Computed values

r2SCAN predicts that B substituted at the W position in non-crystalline W₂N (mean over sites) (remark: not checked against measurements; a learned potential made the glass) has an E_sub with μ_B and μ_W set to the bulk elements of 0.30 eV.
BEEF-vdW on rescaled rev-vdW-DF2 geometries predicts that N substituting for one Mo atom 4.0 Å beneath the stepped Mo(321) surface (N relaxes off the site) (remark: the same calculation in rev-vdW-DF2 missed its lab check on pure metals) has a substitution energy of N for Mo (N referenced to gas-phase NH₃ minus 3/2 H₂, Mo to solid Mo) of 2.59 eV.
BEEF-vdW on rescaled rev-vdW-DF2 geometries predicts that Br_Si in NiSi(111) (Ni/Si-terminated, site depth 4.9 Å) (axes b < a < c) (remark: the same calculation in rev-vdW-DF2 missed its lab check on pure metals) has a substitution energy of Br for Si (Br referenced to gas-phase HBr minus ½ H₂, Si to solid Si) of 3.27 eV.
RPBE on r2SCAN geometries gives Ru substituted at the Ni position in non-crystalline Ni₅₀Ta₅₀ (mean over sites) (remark: not checked against measurements; a learned potential made the glass; only 2 sites gave a value) an E_sub with μ_Ru and μ_Ni set to the bulk elements of 0.12 eV.
r2SCAN+rVV10 on rescaled rev-vdW-DF2 geometries predicts that S_Pt in the outermost atomic layer of Pt(111) (S relaxes off the site) (remark: the same calculation in rev-vdW-DF2 missed its lab check on pure metals; metastable, as the impurity lies lower away from the site) has a substitution energy ΔE_sub (S reservoir: H₂S gas minus H₂, Pt reservoir: solid Pt) of -0.52 eV and a segregation energy E_seg with respect to the same type of site at a depth of 4.6 Å (negative if this site is favoured) of -1.48 eV.
rev-vdW-DF2 predicts that tungsten incorporated at one Al lattice site 1.1 Å beneath the Al₃Ti(110) surface (Al-terminated) (remark: this method missed its lab check on pure metals) has a substitutional formation energy E_form (W supplied by solid tungsten, Al removed to solid aluminum) of 0.95 eV and a segregation energy E_seg with respect to the same type of site at a depth of 4.0 Å (negative if this site is favoured) of -0.16 eV.
rev-vdW-DF2 gives the Si_Ru defect 4.4 Å below the Ru(10-11) surface (remark: this method missed its lab check on pure metals) a substitutional formation energy E_form (Si supplied by solid silicon, Ru removed to solid ruthenium) of -0.35 eV.
r2SCAN+rVV10 on rescaled rev-vdW-DF2 geometries gives one Mo atom filling a single Al vacancy 4.3 Å beneath the Al/Rh-terminated (110) facet of RhAl (remark: the same calculation in rev-vdW-DF2 missed its lab check on pure metals) a substitutional formation energy E_form (Mo supplied by solid molybdenum, Al removed to solid aluminum) of 3.73 eV.
RPBE on rescaled rev-vdW-DF2 geometries predicts that stepped Rh(211) with one top-plane Rh atom replaced by As (remark: the same calculation in rev-vdW-DF2 missed its lab check on pure metals) has a substitution energy of As for Rh (As referenced to gas-phase AsH₃ minus 3/2 H₂, Rh to solid Rh) of -2.52 eV and a segregation energy E_seg with respect to the same type of site at a depth of 4.5 Å (negative if this site is favoured) of -2.22 eV.
RPBE on rescaled rev-vdW-DF2 geometries gives Cu_Ir in the outermost atomic layer of Ir(111) (remark: the same calculation in rev-vdW-DF2 missed its lab check on pure metals) a substitutional formation energy E_form (Cu supplied by solid copper, Ir removed to solid iridium) of 0.06 eV and a segregation energy E_seg with respect to the same type of site at a depth of 4.4 Å (negative if this site is favoured) of -0.54 eV.
r2SCAN+rVV10 on rescaled rev-vdW-DF2 geometries gives the Zn_W defect 1.5 Å below the W(100) surface (remark: the same calculation in rev-vdW-DF2 missed its lab check on pure metals) a substitutional formation energy E_form (Zn supplied by solid zinc, W removed to solid tungsten) of 1.33 eV and a segregation energy E_seg with respect to the same type of site at a depth of 4.6 Å (negative if this site is favoured) of -0.13 eV.
BEEF-vdW on rescaled rev-vdW-DF2 geometries gives a single O-for-Ta substitution 1.2 Å under the terminating Si plane of TaSi₂(10-12) (O relaxes off the site) (remark: the same calculation in rev-vdW-DF2 missed its lab check on pure metals; metastable, as the impurity lies lower away from the site) a substitution energy ΔE_sub (O reservoir: H₂O gas minus H₂, Ta reservoir: solid Ta) of 1.61 eV and a segregation energy E_seg with respect to the same type of site at a depth of 4.2 Å (negative if this site is favoured) of -2.62 eV.